DFT results

| compound | space group | method | B_0 [GPa] |
|---|---|---|---|
| NdNi2As2 | I4/mmm | DFT-r2SCAN | 116 |
| tetragonal NbRu3Si2 | P4/mmm, tetragonal | DFT-r2SCAN | 269 |
| cubic ordered Hg0.75Zn0.25S | P-43m, cubic | r²SCAN+rVV10 | 66 |
| Co3VSe4 | R3m | DFT-r2SCAN | 38 |